DFT results

transition-state theory on rev-vdW-DF2//r2SCAN+rVV10 predicts that HfCl4 adsorbed on a full inhibitor layer of 3-hexyne (bound by hexyne + H* → C6H11*; 3.1 per nm²), less one molecule per cell, on TiN(111), with a full layer of O in the places of the next N, and H on one O in three (1.62 nm² cell, gas at 10 Pa) (remark: not checked against measurements; with estimated vibrations) has a log10 θ_mol,eq (fractional, non-reactive) at 250 °C of -9.1. ωB97M-V//r2SCAN+rVV10 predicts that the reaction Ru(dmbd)(CO)3 → RuC9H10O3* (in which the surface's O-H bond parts; Ru(dmbd)(CO)3 = tricarbonyl(2,3-dimethylbutadiene)ruthenium) on hydroxylated (1̄11) surface of monoclinic HfO₂ with terminal and bridging OH coverages of 2.3 and 2.3 nm⁻², respectively (supercell area of 1.31 nm²) (remark: not checked against measurements) has a ΔE_rxn (separated reactants → adsorbed products) of -0.94 eV. transition-state theory on rev-vdW-DF2//r2SCAN+rVV10 predicts that the reaction O-[C5H10F3Si]* + MoO2Cl2 → O-MoOCl2(O[C5H10F3Si])* at a full inhibitor layer of (dimethylamino)dimethyl(3,3,3-trifluoropropyl)silane (bound by SiMe2(C2H4CF3)(NMe2) + H* → SiC5H10F3* + C2H7N; 2.1 per nm²) on a-SiO₂ (4.1 OH/nm²) (1.45 nm² supercell, gas pressure 10 Pa) (remark: not checked against measurements; an unconfirmed saddle; one patch of a glass that a learned potential made; the slab has a lower form; with estimated vibrations) has a log10 of the surface reaction rate constant relative to the adsorbed state, k in s⁻¹, T = 400 °C of -2.8. transition-state theory on rev-vdW-DF2//r2SCAN+rVV10 gives bis(hexafluoroacetylacetonato)copper adsorbed on a full inhibitor layer of butanethiol (bound by BuSH → C4H9S* + ½ H2; 6.1 per nm²), less one molecule per cell, on bare copper(111) (supercell area of 1.48 nm²) (remark: not checked against measurements; the adsorbed precursor is ionized, so this holds only at about one per cell; with estimated vibrations) an Arrhenius activation energy for molecular desorption (250 °C) of 0.97 eV, a base-10 logarithm of the rate constant for desorption of the intact molecule in s⁻¹ at 150 °C of 7.2, a base-10 logarithm of the rate constant for desorption of the intact molecule in s⁻¹ at 250 °C of 9.4 and a base-10 logarithm of the rate constant for desorption of the intact molecule in s⁻¹ at 350 °C of 10.9. transition-state theory on r2SCAN+rVV10 predicts that the reaction Ru(EtCp)(dmpd) → C14H19Ru* + H* (by C-H scission; Ru(EtCp)(dmpd) = (2,4-dimethylpentadienyl)(ethylcyclopentadienyl)ruthenium) at a full inhibitor layer of ethanol (bound by EtOH → C2H5O* + ½ H2; 5.7 per nm²), less one molecule per cell, on bare ruthenium(0001) (1.57 nm² supercell, gas pressure 10 Pa) (remark: not checked against measurements; assumes that the H is carried off; the inhibitors move aside, over an unknown barrier; with estimated vibrations) has a log10 of net reaction events per site per second at 150 °C, disregarding competing reactions of -7.5, a log10 of net reaction events per site per second at 250 °C, disregarding competing reactions of -6.3 and a log10 of net reaction events per site per second at 350 °C, disregarding competing reactions of -5.4. transition-state theory on rev-vdW-DF2//r2SCAN+rVV10 predicts that the reaction CHO2* + H2 → HCOOH + H* at a full inhibitor layer of HCOOH (bound by HCOOH → CHO2* + ½ H2; 7.2 per nm²) on bare Mo(110) (1.54 nm² cell, gas at 10 Pa) (remark: r2SCAN+rVV10 missed its lab check on layers' densities and losses) has an activation energy from the local Arrhenius slope for gaseous product desorption at 250 °C of 0.98 eV and a decadic logarithm of the rate constant for release of the gaseous product from the surface in s⁻¹ at 250 °C of 7.6. transition-state theory on r2SCAN+rVV10 predicts that tetrakis(dimethylamido)hafnium adsorbed on a full inhibitor layer of acetone (bound by acetone → C3H5O* + ½ H2; 4.7 per nm²), less one molecule per cell, on bare tungsten(110) (supercell area of 1.48 nm²) (remark: not checked against measurements; with estimated vibrations) has an Arrhenius activation energy for molecular desorption (250 °C) of 0.84 eV, a base-10 logarithm of the Arrhenius A factor for non-dissociative desorption in s⁻¹ at 250 °C of 19.1, a base-10 logarithm of the rate constant for desorption of the intact molecule in s⁻¹ at 150 °C of 9.1, a base-10 logarithm of the rate constant for desorption of the intact molecule in s⁻¹ at 250 °C of 11.0 and a base-10 logarithm of the rate constant for desorption of the intact molecule in s⁻¹ at 350 °C of 12.3. transition-state theory on r2SCAN+rVV10 gives the reaction Mo(PhEt)2 → C16H19Mo* + H* (by C-H scission; Mo(PhEt)2 = bis(ethylbenzene)molybdenum) on bare cobalt(0001) (1.47 nm² supercell, gas pressure 10 Pa) (remark: this method missed its lab check on sticking probabilities; a higher saddle may lie on the way; a lower path may exist; with estimated vibrations) a log10(k_rev/s⁻¹) at 250 °C of 3.9. ωB97M-V//r2SCAN+rVV10 predicts that the reaction N-H* + Hf(MeCp)2Me(OMe) → N-Hf(MeCp)2Me* + MeOH (Hf(MeCp)2Me(OMe) = methoxo(methyl)bis(methylcyclopentadienyl)hafnium) on Si(100)(2×1) saturated with one NH₂/H pair per dimer (all NH₂ on one side of the row) (supercell area of 1.18 nm²) (remark: not checked against measurements) has a ΔE_rxn (separated reactants → adsorbed products) of -0.27 eV, an E(separated products) − E(separated reactants) of 0.23 eV, a ΔE_rxn (separated reactants → separated products, surface annealed) of -0.01 eV and a by-product desorption energy of 0.50 eV. transition-state theory on optB88-vdW//r2SCAN+rVV10 predicts that H2 adsorbed on amorphous MoO3 with 4.1 OH per nm² (a model of molybdenum's native oxide), carrying the product of Mo(cht)(CO)3 → Mo(cht)(CO)2* + CO (1.46 nm² supercell, gas pressure 10 Pa) (remark: not checked against measurements; one patch of a glass that a learned potential made; the precursor's own reaction is doubtful; the reference surface relaxed to a lower form) has a log10 θ_mol,eq (fractional, non-reactive) at 250 °C of -5.5.